Simulation summary

HSE06 gives monoclinic Ca₄Bi₃SbO₁₄ in C2/m a formation energy of -1.83 eV atom⁻¹.

r2SCAN+SOC gives the (100) surface of tetragonal ScSnTe in P4/nmm (10.1 Å film) a density of states N(E) averaged over approximately E_F ± 0.2 eV of 0.556 states/eV per atom.

SevenNet-0 (machine-learned potential) predicts that orthorhombic GaAl₄P₄As in Imm2 has a bulk modulus B of 83 GPa.

Stillinger-Weber (force field) predicts that ZnCd3SSeTe2 in Pm has a bulk modulus B of 52 GPa.

r2SCAN gives tetragonal Ti₃Pd₅ in P4/mmm a unit cell dimension a of 3.278 Å and a c lattice constant of 11.47 Å. Experiment gives Ti3Pd5 (P4/mmm) a = 3.263, c = 11.436 Å (tetragonal tP8).

SevenNet-0+D3(BJ) (machine-learned potential) gives the (110) surface of orthorhombic RbAlS₂ in Ama2 (13.1 Å film) a surface energy per unit area of 0.62 J m-2.

r2SCAN gives the (100) surface of tetragonal TaPd₈ in I4/mmm (4.1 Å film) a surface energy per unit area of 1.95 J m-2.

PET-OMat-S (machine-learned potential) gives the (100) surface of monoclinic MnAuO₃ in P2₁/m (13.3 Å film) (remark: not the ground state) a surface energy per unit area of 1.00 J m-2.

PET-MAD-S 1.6 (machine-learned potential) gives orthorhombic Mg₅VRh₆ in Cmmm a bulk modulus B of 129 GPa.

mBEEF gives the (100) surface of Mg3La2Pd2 in C2/m (9.6 Å film) a work function φ of 3.00 eV.

r2SCAN+SOC gives WTiMo2Te8 in P-6m2 a density of states N(E) averaged over approximately E_F ± 0.4 eV of 0.236 states/eV per atom.

r2SCAN gives hexagonal Hf₃Ir₂Au₃ in P-62m (remark: doubtful) a density of states N(E) averaged over approximately E_F ± 0.4 eV of 0.453 states/eV per atom.

r2SCAN gives a molybdenum-for-niobium substitution in tetragonal NbRu₃Si₂ in P4/mmm (1 in 4) a substitutional energy of 0.48 eV.

r2SCAN+SOC predicts that a neutral Si-on-Mg antisite (7-fold site) in Mg6La2Si3 in P31m (66-atom cell, from the pure elements) (remark: doubtful: it includes the strain energy of another functional's geometry) has a formation enthalpy of 1.16 eV.

vdW-DF-cx gives trigonal Ti₃S₅Te in P31m a computed band-gap energy of 0.00 eV.

r2SCAN predicts that Si substituting for In in InNbO4 in P2/c (1 in 4) has a total spin magnetic moment of the cell of 1 Bohr magnetons and a maximum site-projected spin moment of 0.395 Bohr magnetons.

PBEsol+DMFT gives Na substituting for Sn in MnCo2Sn in Fm-3m (1 in 8) a maximum long-time d-shell magnetic moment in the paramagnetic phase of 3.555 Bohr magnetons and a max. d-shell μ_inst of 3.706 Bohr magnetons.

PET-OMat-S (machine-learned potential) gives a tellurium-for-antimony substitution (site 1 of 7) in monoclinic In₇GaAsSb₇ in Cm (1 in 21) a substitutional energy of -0.35 eV.

HSE06 predicts that CsScS2 in R3m (remark: doubtful) has a directionally averaged hole effective mass (harmonic mean) of 0.580 mₑ.

r2SCAN predicts that hexagonal Ta₂NbMoSe₈ in P-6m2 has a density of states N(E) averaged over approximately E_F ± 0.4 eV of 0.516 states/eV per atom.

PBEsol+DMFT predicts that tetragonal FeCo₄ in I4/m has a maximum long-time d-shell magnetic moment in the paramagnetic phase of 2.142 Bohr magnetons and a max. d-shell μ_inst of 2.519 Bohr magnetons.

vdW-DF predicts that the (110) surface of orthorhombic ScInZnSe₃ in Cmcm (7.5 Å film) (remark: doubtful: it includes the strain energy of another functional's geometry) has a surface energy per unit area of 0.46 J m-2.

mBJ predicts that P substituting for O in LaOH in F-43m (1 in 8) has a total spin magnetic moment of the cell of 1 Bohr magnetons and a maximum site-projected spin moment of 0.396 Bohr magnetons.

SOGGA11 gives tetragonal Sc₂Mn₂CSi₂ in I4/mmm a density of states N(E) averaged over approximately E_F ± 0.4 eV of 0.884 states/eV per atom, a spin polarization near the Fermi level of -1.70 % and a maximum site-projected spin moment of 0.528 Bohr magnetons.